Computed values

formula, symmetry, case, functional, frequency of the softest non-translational phonon mode in a small supercell under 7% shear strain (negative values denote imaginary modes) [THz]
ruthenium metal (Ru), "Fm3̄m, cubic", "constant hydrostatic P = −2 GPa, (111)[112̄] shear, other σij relaxed, stress and strain referenced to the state under P alone", r²SCAN, 2.20